{"compound": "ZnCaBaP2", "space_group": "Cmc21, #36", "method": "PET-OMat-S (machine-learned potential)", "cell volume per atom [Å^3/atom]": 25.3}
{"compound": "Ir3Y5", "space_group": "P63/mcm, #193", "system": "substitutional Ni impurity at the Ir site (Ni(Ir)), substitution level 1/12", "method": "MACE-MPA-0 (machine-learned potential)", "ΔE_sub [eV]": 1.18}
{"compound": "RbBrF2", "space_group": "P63/mmc, #194", "method": "DFT-PBEsol", "theoretical largest gap near E_F [eV]": 2.812, "theoretical energy gap between occupied and unoccupied states [eV]": 2.812}
{"compound": "ZnAuZr2", "space_group": "P4/mmm, #123", "method": "rev-vdW-DF2", "remark": "doubtful: it includes the strain energy of another functional's geometry", "formation enthalpy [eV per atom]": -0.40}
{"compound": "GaTa5B2", "space_group": "Fmmm, #69", "system": "neutral antisite Ga on the Ta sublattice (Ga(Ta)) (14-fold site), 32-atom supercell, elemental reference states", "method": "r²SCAN+D3(BJ)", "E_form [eV]": 1.23}
{"compound": "(101) Al4Cr surface", "space_group": "I4/m, #87", "system": "d_slab = 12.1 Å", "method": "DFT-PBEsol", "surface energy [J/m2]": 1.60}
{"compound": "AuPt2Sc3", "space_group": "P4/mmm, #123", "system": "neutral antisite Sc on the Pt sublattice (Sc(Pt)), 24-atom supercell", "method": "r²SCAN+SOC", "remark": "doubtful: the average over energy may be far from the value at the Fermi level itself, and can even change the other way", "DOS near E_F (about ±0.4 eV) [states/eV per atom]": 0.629}
{"compound": "(110) ScRbO2 surface", "space_group": "I-42d, #122", "system": "d_slab = 6.3 Å", "method": "r²SCAN+D3(BJ)", "IP [eV]": 4.49}